Crystal & Space group & Method & Remark & Result \\
\hline
Ni2CuMg3 & P-3m1 & PBEsol & without LO-TO splitting & top optical phonon 303 cm⁻¹ \\
AgSn2 & R-3m & r2SCAN & without LO-TO splitting & top optical phonon 123 cm⁻¹ \\
Mg2Zn3S2Te3 & R3m & PBEsol & - & lowest optical phonon at the zone centre (negative if imaginary) 24.24 cm⁻¹ \\
La6SnSiC2 & Fm-3m & LAK & - & density of states within about 0.4 eV of the Fermi level 0.500 states/eV per atom \\